Simulation summary

Q: What does PBE give for ordered Mg$_{0.5}$Zn$_{0.5}$S$_{0.75}$Se$_{0.25}$ in P3m1, trigonal?
A: The formation enthalpy is -1.1 eV per atom.

Q: What does LDA give for CdHg$_{3}$Zn$_{2}$Te$_{6}$ in P3m1, trigonal (remark: doubtful: it includes the strain energy of another functional's geometry)?
A: The formation enthalpy is -0.2 eV per atom.

Task: estimate the AM05 result for In$_{3}$Ga$_{2}$AlP$_{6}$ in C2, monoclinic (remark: doubtful: it includes the strain energy of another functional's geometry).
Answer: formation enthalpy -0.3 eV per atom

Task: estimate the SevenNet-l3i5 (machine-learned potential) result for δ′-NbN in P63/mmc (started as P63/mmc (form 2)).
Answer: formation enthalpy -1.1 eV per atom
Experimentally, NbN (phase not stated) has a formation enthalpy of -236.4 kJ/mol (298.15 K).

Q: What does PET-OMAD-S (machine-learned potential) give for ordered Hf$_{0.5}$Zr$_{0.25}$Ti$_{0.25}$N in P2/m, monoclinic?
A: The formation enthalpy is -1.9 eV per atom.

Task: estimate the r²SCAN result for Re$_{3}$Mn$_{3}$In$_{2}$C$_{2}$ in Pmmm, orthorhombic (remark: not the ground state; doubtful).
Answer: formation enthalpy 0.1 eV per atom

Q: What does PBE+D3(BJ) give for ordered Hf$_{0.5}$Zr$_{0.5}$TaSe$_{4}$ in P2/m, monoclinic?
A: The formation enthalpy is -1.0 eV per atom.

Q: What does PBE give for MgZn4O5 in R3m?
A: The formation enthalpy is -1.7 eV per atom.

Task: estimate the MACE-MPA-0 (machine-learned potential) result for CdSnS2 in P4/mmm.
Answer: formation enthalpy -0.4 eV per atom

Task: estimate the PBE result for Fe$_{3}$CoPt$_{3}$ in Cm, monoclinic (remark: doubtful: it includes the strain energy of another functional's geometry).
Answer: formation enthalpy -0.1 eV per atom

Task: estimate the revPBE result for Pb$_{2}$SnTiO$_{6}$ in P4mm, tetragonal (remark: doubtful: it includes the strain energy of another functional's geometry).
Answer: formation enthalpy -1.7 eV per atom

Task: estimate the PBEsol result for MgCdZn2Se4 in Amm2.
Answer: formation enthalpy -0.7 eV per atom

Task: estimate the r2SCAN+D3(BJ) result for ordered In$_{0.5}$Ga$_{0.5}$S in P$\bar{6}$m2, hexagonal (remark: doubtful: it includes the strain energy of another functional's geometry).
Answer: formation enthalpy -0.8 eV per atom

Task: estimate the r²SCAN result for MgSb2TiS6 in R3 (remark: doubtful: it includes the strain energy of another functional's geometry).
Answer: formation enthalpy -0.9 eV per atom

Q: What does PET-OMAD-S+D3(BJ) (machine-learned potential) give for In$_{2}$PI in R3m, rhombohedral?
A: The formation enthalpy is -0.1 eV per atom.

Task: estimate the PBE+D3(BJ) result for In$_{2}$NP in P3m1, trigonal.
Answer: formation enthalpy 0.1 eV per atom